At the HSE06 level, NiTiZr2 [P4mm, tetragonal] shows a calculated energy gap of 0.00 eV.